Simulation summary

Ta$_{4}$WSe$_{10}$, freestanding sheet by r²SCAN -> workfunction 5.4 eV
Sc$_{3}$Pt$_{4}$In in R$\bar{3}$m, rhombohedral, $\mathrm{v_{In}}^{0}$ defect, periodic cell with 32 atoms by HSE06 -> DOS within ~0.4 eV of E$_{F}$ 0.423 states/eV per atom
Pb$_{4}$Se$_{3}$Te in P2$_{1}$/m, monoclinic by HSE06 -> cell volume per atom 31 Å3/atom
TaCrGaC in P-3m1, (11-20) surface, 7.5 Å film by r2SCAN+rVV10 -> DOS within ~0.2 eV of E$_{F}$ 0.555 states/eV per atom, near-E$_{F}$ spin polarization 27.82 %, maximum local spin moment 2.604 μB